Simulation summary

compound & space group & system & functional & remark & result \\
\hline
a single O adatom on bare NiAl(110) & - & - & rev-vdW-DF2 & not checked against measurements & E_b of the adatom relative to the free atom (negative = bound) -6.264 eV \\
a-InGaZnO4 at a low density of 4.75 g/cm³ & - & Ga atom (bonded to 4 O; 1.93 Å from the defect) at an O vacancy with one H 4.3 Å away (charge +1; as H on metal; the missing O was bonded to 2 In and 1 Ga; the metals nearest to the vacant site are Ga at 1.9 Å, In at 2.4 Å, In at 2.9 Å, Zn at 3.3 Å and Zn at 4.0 Å) & LAK on r2SCAN geometries & such values missed their lab check; a learned potential made the glass & NQCC C_Q for Ga-71 20.6 MHz \\
wurtzite zinc oxide & - & N-vacancy pair (N_O–v_Zn), N↑ − N↓ equivalent to 2 μB at q = -1 and 1 μB at q = -2 & r²SCAN & one charge is never the lowest (negative U) & mass-weighted structural difference ΔQ = (Σ m_i ΔR_i²)^½ between charge states -1 and -2 1.46 amu^½ Å; maximum ionic displacement between the -1 and -2 charge states 0.08 angstrom \\
SF6/In0.5Ga0.5As(110) adsorption system with a bare substrate & - & coverage 0.69 per nm², reacted: split into SF3 (unbound), F (on In), F (on As) and F (on Ga), 3 S-F bonds opened & RPBE-D3//r2SCAN+rVV10 & the same calculation in r2SCAN+rVV10 missed its lab check; the alloy is an ordered stand-in; other products may be lower & reactive adsorption energy relative to the gas-phase molecule (negative = exothermic) -2.66 eV \\
N diffusion toward the bulk at the Mo/Si-terminated (110) face of MoSi2 in its tetragonal form & - & 3 N adatoms per cell (5.6 per nm²), the least tightly bound one going from its lowest-energy absorbed state up to 2.15 Å deep to the lowest-energy one 2.15–4.3 Å deep, the rest staying on the surface & BEEF-vdW on rescaled rev-vdW-DF2 geometries & not checked against measurements; metastable, as a structure with another adatom moved lies lower; not the effective barrier, as the route passes a lower minimum that would trap the atom & energy of the saddle point relative to the starting site, without zero-point energy 2.25 eV \\
the reaction Rh(CH2CHCH2)(CO)2* → Rh(CH2CHCH)(CO)2* + H* on Si-terminated MnP-type RhSi(011) (axes b < a < c) precovered with 7.6 Cl per nm² & - & 1.58 nm² cell & harmonic transition-state theory on RPBE//rev-vdW-DF2 & the layer rearranges into a higher form than its reference, and a lower one may exist; the barrier may be too low, as DFT didn't follow the whole path; may be too fast, as any rise to the separated fragments isn't counted; the reactant is unbound in this method, so this means little & log10 of the rate constant of the forward reaction in s⁻¹ at 200 °C 7.3; log10 of the rate constant of the forward reaction in s⁻¹ at 300 °C 8.5; log10 of the rate constant of the forward reaction in s⁻¹ at 400 °C 9.4 \\
atomic oxygen adsorbed on iridium (100) & - & - & r2SCAN+rVV10//rev-vdW-DF2 & the same calculation in rev-vdW-DF2 missed its lab check & formation energy with H2O(g) and H2(g) as reference states 0.30 eV \\
baddeleyite-type hafnium oxide & - & Sc-vacancy pair (Sc_Hf–v_O), minimum-energy configuration at every charge state & HSE06 & not checked against measurements & relaxation volume in charge state -1 with the Fermi level at the valence band maximum -0.7 Å3; relaxation volume for q = -1, E_F at the CBM -0.8 Å3; dΔE_f/dε for (001) in-plane biaxial strain (positive in tension), q = -1, ε_F = 0 at the VBM -34 meV/%; strain derivative of the defect formation energy under uniaxial tension along [100], charge state -1, Fermi level at the VBM -41 meV/% \\
interstitial molecular N2 in amorphous In-Ga-Zn-O with In:Ga:Zn of 3:2:1 & - & sites beside voids, averaged & HISS + transition-state theory with r2SCAN prefactors & a learned potential made the glass; not checked against measurements; a lower hop is often missed; one hop doesn't show how mobile it is & log10 rate of the lowest-barrier N2 diffusion hop, in s⁻¹, charge state 0, T = 100 °C -10.2; log10 rate of the lowest-barrier N2 diffusion hop, in s⁻¹, charge state 0, T = 250 °C -3.8; log10 rate of the lowest-barrier N2 diffusion hop, in s⁻¹, charge state 0, T = 400 °C -0.3 \\
α-quartz SiO2 & P3221 & Ge on Si's site next to interstitial Cu, charge +1 & r²SCAN & such values missed their lab check & O 1s initial-state CLS (binding-energy scale, perfect-crystal reference) of one atom at a distance of 1.2 Å from the defect centre 2.15 eV; O 1s initial-state CLS (binding-energy scale, perfect-crystal reference) of one atom at a distance of 1.6 Å from the defect centre 1.47 eV; O 1s initial-state CLS (binding-energy scale, perfect-crystal reference) of one atom at a distance of 2.6 Å from the defect centre 1.23 eV; Si 2p initial-state CLS (binding-energy scale, perfect-crystal reference) of one atom at a distance of 2.7 Å from the defect centre 1.12 eV; Si 2p initial-state CLS (binding-energy scale, perfect-crystal reference) of one atom at a distance of 2.9 Å from the defect centre 0.91 eV; O 1s initial-state CLS (binding-energy scale, perfect-crystal reference) of one atom at a distance of 2.9 Å from the defect centre 1.25 eV \\
amorphous Ga-Zn mixed oxide with a molar Ga-to-Zn ratio of 1:2 & - & Zn atom (bonded to 4 O at 1.89 to 2.00 Å), sample 7, generated by quenching, no defect introduced & r²SCAN & such values missed their lab check; a learned potential made the glass & ⁶⁷Zn quadrupole coupling C_Q (eQV_zz/h) -9.4 MHz; η_Q 0.34 \\
amorphous In-Zn oxide (In:Zn = 1:1) & - & O atom (bonded to 3 In and 1 Zn; 2.99 Å from the defect) at an O vacancy with one H 4.1 Å away (charge -1; as H on metal; the missing O was bonded to 2 In and 2 Zn; the metals nearest to the vacant site are Zn at 1.6 Å, In at 1.8 Å, In at 2.5 Å, In at 3.1 Å and Zn at 3.3 Å) & r²SCAN & such values missed their lab check; a learned potential made the glass; metals trap two of the electrons, and in HSE06 such forms are almost never as stable as charge +1 & oxygen-17 quadrupolar coupling C_Q -2.57 MHz; η_Q 0.71 \\
gas-phase dissociative ionization e⁻ + S(OEt)2 → S(OEt) + OEt⁺ (rearranged) + 2 e⁻ & - & - & ωB97M-V//ωB97X-D3(BJ) & not checked against measurements & 0 K thermochemical limit for the reaction 8.96 eV \\
ZrSiO4 & I41/amd & N on O's site next to P on Si's site, charge +1, spin 1/2, about Cs symmetry, nucleus: Si with 4 O at 1.62 to 1.63 Å, 3.55 Å from the atom with the most spin, mean of 2 alike & HSE06 & the isotropic part lacks core polarization & ²⁹Si HFC A_xx (principal value of smallest magnitude) 0.17 MHz; intermediate-magnitude principal value of the ²⁹Si hyperfine tensor 1.15 MHz; ²⁹Si HF tensor principal value A_ii (largest in magnitude) 1.20 MHz \\
CO2 adsorbed on Ge(100)-(2×1), with one OH and one H on each dimer, and every OH on the same side of the row & - & coverage 0.78 per nm², intact & RPBE-D3//r2SCAN+rVV10 & not checked against measurements & adsorption energy, defined as E(adsorbate/surface) − E(surface) − E(free adsorbate) -0.25 eV \\
reaction Hf(MeCp)(NH)* → Hf(MeCp)N* + H* on Hf/N-terminated HfN(100) & - & - & rev-vdW-DF2 & this method missed its lab check; the barrier may be too low, as DFT didn't follow the whole path & activation energy from the adsorbed reactant 1.01 eV \\
the gas-phase dissociation Zr(MeCp)(OMe) → Zr(OMe) + MeCp & - & - & CCSD(T)//ωB97X-D3(BJ) & not checked against measurements & D_0 4.42 eV \\
CH2CHCHCHCHCH ring adsorbed on Pt(111) & - & - & optB88-vdW//rev-vdW-DF2 & the same calculation in rev-vdW-DF2 missed its lab check & formation energy with CH4(g) and H2(g) as reference states 4.32 eV \\
gas-phase ligand exchange NbCp(CO)4 + AlCl3 → NbCl(CO)4 + AlCpCl2 & - & - & PW6B95-D3(BJ) on a saddle from the learned potential OrbMol-v2 & not checked against measurements; DFT didn't confirm this saddle & E_el(TS) − E_el(separated reactants) for singlet step 2 of 2 33.0 kJ mol⁻¹ \\
reaction Co(Me-amd)2* → Co(Me-amd)* + Me-amd* on Co/Si-terminated CoSi2(110) & - & Me-amd: N,N'-dimethylacetamidinate & harmonic transition-state theory on optB88-vdW//rev-vdW-DF2 & the same calculation in rev-vdW-DF2 missed its lab check on barriers; DFT didn't follow the whole path & log10 of the rate constant of the forward reaction in s⁻¹ at 200 °C 6.4; log10 of the rate constant of the forward reaction in s⁻¹ at 300 °C 7.4; log10 of the rate constant of the forward reaction in s⁻¹ at 400 °C 8.2; log10 of the reverse rate constant in s⁻¹ at 300 °C, per site at unit coverages -14.9; common logarithm of the reaction probability per molecule striking the surface from the gas at 300 °C 0.0 \\
wurtzite gallium nitride & P6_3mc & Rh at the Ga position, charge -1, spin 3/2, about C3v symmetry, nucleus: Ga with 4 N at 1.95 to 1.97 Å, 5.16 Å from the atom with the most spin & r2SCAN on HSE06 geometries & - & ⁶⁹Ga quadrupolar coupling constant C_Q 6.91 MHz; local spin population from Voronoi analysis 0.001 electrons \\
the gas-phase protolysis WBr4I + HI → WBr3I2 + HBr & - & - & ωB97M-V//ωB97X-D3(BJ) & this method missed its lab check on activation energies; strong spin-orbit coupling is left out & doublet TS enthalpy relative to isolated reactants (T = 298 K) 24.4 kJ mol⁻¹ \\
tetragonal HfSiO4 (hafnium silicate) & I4_1/amd & F-F pair (F_O–F_O), charge +1, spin 1/2, about C2 symmetry, nucleus: Si with 2 O at 1.63 Å and 2 F at 1.79 Å, with the most spin & r2SCAN on HSE06 geometries & this charge is never the stable one & local spin population from Voronoi analysis 0.562 electrons \\
cubic ordered Mg0.75Cd0.25Te & P-43m & Y at the Mg position, ordered alloy & DD-RSH-CAM & this method missed its lab check & minimum stable charge state -1 e \\
amorphous InGaZnO_x (In/Ga/Zn molar ratio 2/3/1) & - & O atom (bonded to 1 In and 2 Ga; 3.38 Å from the defect) at interstitial H (charge +1; as a hydroxyl; nearest metals Ga at 2.4 Å, In at 2.5 Å, Ga at 2.5 Å, Ga at 2.8 Å and Ga at 3.0 Å) & HSE06 on r2SCAN geometries & such values missed their lab check; a learned potential made the glass; includes a lasting rearrangement of the glass & oxygen-17 quadrupolar coupling C_Q 4.84 MHz \\
one sulfur atom introduced into the amorphous W2N structure & - & mean over configurations, site fraction ½ on the most stable site, ideal triplet S2 gas reservoir & RPBE on rescaled r2SCAN geometries & not checked against measurements; a site's energy may be too low, if the glass itself settled; a cell of the glass isn't fully settled; a most stable site has a host atom moved to another place, and a lower one may have been missed; the glass itself settled at a site, which makes this unsure; a learned potential made the glass & log₁₀(p/bar) of the gas at 25 °C -32.1; log₁₀(p/bar) of the gas at 100 °C -23.6; log₁₀(p/bar) of the gas at 400 °C -8.5 \\
zinc-blende indium phosphide & F-43m & Au at the In position, charge +1, spin 3/2, about Td symmetry, nucleus: P with 4 In at 2.56 to 2.57 Å, 6.42 Å from the atom with the most spin, mean of 12 alike & HSE06 & the ground state is unsure & local spin population from Voronoi analysis 0.038 electrons; s-orbital spin population in the atom's PAW sphere 0.001 electrons; l = 1 component of the spin population in the atom's PAW sphere 0.022 electrons \\
zinc-blende gallium arsenide & F-43m & Pt interstitial, charge +1, spin 1/2, about C1 symmetry, nucleus: Pt with 3 As at 2.36 to 2.62 Å and 3 Ga at 2.43 to 2.73 Å, part of the defect, 2.36 Å from the atom with the most spin & HSE06 & transition-metal guests' couplings missed their lab check; much of the isotropic part may be the PAW potential's error; the orbital term is left out, and may be large & ¹⁹⁵Pt isotropic hyperfine constant -489 MHz \\
S substituting for Cu at the (101)[010] symmetric tilt grain boundary in θ-CuAl2 & - & one solute atom per 0.92 nm² & r²SCAN & not checked against measurements; a lower structure of the clean boundary exists; the solute relaxes over 1 Å off that site & segregation energy from its most stable form, off the lattice sites beside an empty Cu site, in bulk CuAl2 (negative if bound) (most stable site) -0.55 eV \\
[SbF4(OH)]²⁻ in aqueous solution & - & square pyramid, multiplicity 1 & ωB97M-V/SMD//B3LYP-D4 with 12 explicit outer waters & - & intrinsic atomic orbital charge summed over the explicit outer waters -0.51 e \\
a single Al adatom on Ni(111) under 1.5% of biaxial compression & - & - & transition-state theory on RPBE & not checked against measurements; only a scale, as the barrier is under 3 kT & hopping rate per path in the easiest direction at 25 °C 2.9e+11 s⁻¹; hopping rate per path in the easiest direction at 100 °C 4.5e+11 s⁻¹; hopping rate per path in the easiest direction at 250 °C 7.6e+11 s⁻¹; hopping rate per path in the easiest direction at 400 °C 1e+12 s⁻¹ \\
the reactant complex of the gas-phase oxidative addition Ru(CH2CHCH2)2 + N2H4 → Ru(CH2CHCH2)2(NH2)2 & - & singlet & PW6B95-D3(BJ)//ωB97X-D3(BJ) & not checked against measurements & relative enthalpy at 298 K (vs. separated reactants) -98.0 kJ mol⁻¹ \\